Crystal; Space group; System; Method; Remark; Result
trigonal Co2Mn; P-3m1; -; MEAM (force field); -; atomic volume 11.4 Å³ per atom
BaAg2SnSe4; I222; -; r2SCAN+rVV10; -; calculated lowest direct bandgap 0.645 eV
monoclinic Sn3ZrSi4S2O14; Pm; -; PW91; doubtful: it includes the strain energy of another functional's geometry; mixing energy relative to Zr2Si2SO7 and Sn2Si2SO7 in the Cm structure -15.23 meV per atom
rhombohedral Hf4C3N; R-3m; N_C^{×} defect (site 1 of 2), cell size N_atoms = 32; DFT (PBEsol); -; average DOS within approximately ±0.4 eV of the Fermi level 0.181 states/eV per atom
trigonal Zn2SeTe; P3m1; -; Stillinger-Weber (force field); -; atomic volume 25.6 Å³ per atom
NiNbO4; P2/c; (001) surface, 9.9 Å film; DFT (PBEsol); -; calculated E_gap 0.30 eV
Ru2Pt; R32; Pd substituting for Ru (next to 6 Pt and 6 Ru), 1 in 16; DFT (PBEsol); -; average DOS within approximately ±0.4 eV of the Fermi level 1.179 states/eV per atom
monoclinic SnGe3Si2N8; Pm; -; HSE06@PBE; -; "calculated largest eigenvalue gap in the neighborhood of the Fermi level 3.735 eV; calculated E_LUMO − E_HOMO 3.735 eV"
trigonal NiTeSe; P3m1; (11-20) face, 7.4 Å slab; DFT (r2SCAN); doubtful: it includes the strain energy of another functional's geometry; γ_surf 0.68 J m-2
monoclinic Zn2CdMgTe4; Cm; (010) face, 8.8 Å slab; PBE0@PBE; -; calculated E_gap 3.34 eV
triclinic Cd6Se5Te; P1; V_Se^{×} defect (site 5 of 5), 24-atom supercell, elemental reference states; MS2; doubtful: it includes the strain energy of another functional's geometry; formation enthalpy 2.91 eV
trigonal NiCoAsSb; P3m1; (11-20) face, 7.4 Å slab; DFT (PBE); -; average DOS within approximately ±0.2 eV of the Fermi level 0.787 states/eV per atom
monoclinic Sn3GeSSe7; Pm; isolated sheet, 1L; PBE0@PBE; -; calculated lowest direct bandgap 1.909 eV
Se; P3121; P substituting for Se, 1 in 27; PET-OMat-S+D3(BJ) (machine-learned potential); -; energy of substitution 0.57 eV
tetragonal GeSi5N8; I-4; -; DFT (PBEsol); -; "lattice parameter a 6.500 Å; cell parameter along the c axis 6.546 Å"
beta-Li3N; -; H_i^{×} defect, cell size N_atoms = 24; SCAN; doubtful; total spin magnetic moment of the cell 0.951 μ_B
rhombohedral TaHfC2; R-3m; (10-10) face, 5.6 Å slab; optB88-vdW; doubtful: it includes the strain energy of another functional's geometry; γ_surf 3.97 J m-2
tetragonal NbAlSr2O6; P4/mmm; -; WC; -; calculated E_gap 0.40 eV
orthorhombic ZnSn3O4; Pmm2; -; DFT-LDA; -; me* 0.48 m_e
C49 TiSi2; Cmcm; (001) face, 8.9 Å slab; optB88-vdW; doubtful: it includes the strain energy of another functional's geometry; γ_surf 1.68 J m-2
monoclinic In3Se2S; Cm; isolated sheet, 2-layer-thick film; HSE06@PBE; -; ionization potential 6.16 eV
rhombohedral Hf2CS; R-3m; Hf_S^{×} defect, cell size N_atoms = 28; DFT (PBE); -; average DOS within approximately ±0.4 eV of the Fermi level 0.389 states/eV per atom
VNiSi; F-43m; (110) surface, 7.8 Å film; DFT (PBE); -; net magnetic moment μ 0.00 μB per atom
AgCuSn; I4/mmm; (100) surface, 6.2 Å film; DFT (r2SCAN); doubtful: the cells may differ in a second way, such as a distortion that only some of them made, so their differences needn't come from the stated change; average DOS within approximately ±0.2 eV of the Fermi level 0.386 states/eV per atom